DFT results

With PET-OMat-S+D3(BJ) (machine-learned potential), we obtain for a neutral Se-on-S antisite (site 2 of 2) in In3Se2S (space group P3m1) (36-atom cell, from the pure elements) a formation energy of 0.19 eV.
With HSE06 hybrid DFT, we obtain for a neutral titanium vacancy in MgTiPd (space group P4/nmm) (54-atom cell, from the pure elements) (remark: doubtful: it includes the strain energy of another functional's geometry) a formation energy of 3.81 eV.
With HSE06 hybrid DFT, we obtain for a neutral Ba vacancy in BaAu2SiSe4 (space group I222) (32-atom cell, from the pure elements) (remark: doubtful: it includes the strain energy of another functional's geometry) a formation energy of 6.68 eV.
Calculations on a neutral Ga vacancy (site 5 of 5) in Ga8PAs7 (space group Pmm2) (32-atom cell, from the pure elements) with r2SCAN+D4 (remark: doubtful: it includes the strain energy of another functional's geometry) yield a formation energy of 4.20 eV.
With MACE-MPA-0 (machine-learned potential), we obtain for a neutral scandium vacancy in Sr$_2$ScPt$_4$Zn$_3$ (space group P$\bar{4}$m2) (40-atom cell, from the pure elements) a formation energy of 2.26 eV.
With MS1, we obtain for a neutral lanthanum vacancy (next to 3 Al and 4 Si) in La$_2$AlSi (space group Amm2) (48-atom cell, from the pure elements) (remark: doubtful: it includes the strain energy of another functional's geometry) a formation energy of 2.88 eV.
With MACE-MPA-0 (machine-learned potential), we obtain for a neutral Te-on-As antisite in La2AsTe (space group R-3m) (28-atom cell, from the pure elements) a formation energy of 0.17 eV.
Calculations on a neutral silicon vacancy in SrAl$_3$Si (space group I4mm) (45-atom cell, from the pure elements) with HSE06 hybrid DFT (remark: doubtful: it includes the strain energy of another functional's geometry) yield a formation energy of 0.95 eV.
With HSE06 hybrid DFT, we obtain for the neutral hydrogen self-interstitial in Fr$_2$PdH$_6$ (space group Fm$\bar{3}$m) (36-atom cell, from the pure elements) a formation energy of 2.22 eV.
Calculations on a neutral As interstitial in InAlAsSb (space group R3m) (28-atom cell, from the pure elements) with DFT (PBEsol) yield a formation energy of 2.29 eV.
With DFT-LDA, we obtain for the neutral magnesium self-interstitial in Mg$_2$Pb$_5$Se$_7$ (space group P$\bar{1}$) (28-atom cell, from the pure elements) (remark: doubtful: it includes the strain energy of another functional's geometry) a formation energy of 0.59 eV.
With PET-OMat-S (machine-learned potential), we obtain for a neutral nickel vacancy in γ′-trinickel aluminide (space group Pm$\bar{3}$m) (32-atom cell, Ni-rich) a formation energy of 1.66 eV.
With MACE-MPA-0 (machine-learned potential), we obtain for a neutral oxygen vacancy (4-fold site) in Ca$_2$PtO$_4$ (space group Cmmm) (28-atom cell, from the pure elements) a formation energy of 3.24 eV.
With HSE06 hybrid DFT, we obtain for a neutral selenium vacancy (next to 2 Cd and 2 Zn) in ordered Cd$_{0.75}$Zn$_{0.25}$Se (space group Amm2) (32-atom cell, from the pure elements) (remark: doubtful: it includes the strain energy of another functional's geometry) a formation energy of 3.20 eV.
Calculations on a neutral O vacancy in Sc3ZnO (space group P63/m) (30-atom cell, from the pure elements) with HSE06 hybrid DFT (remark: doubtful: it includes the strain energy of another functional's geometry) yield a formation energy of 6.04 eV.
Calculations on a neutral fluorine vacancy (site 3 of 3) in AgHgF$_6$ (space group P$\bar{1}$) (32-atom cell, from the pure elements) with r2SCAN meta-GGA (remark: doubtful: it includes the strain energy of another functional's geometry) yield a formation energy of 0.82 eV.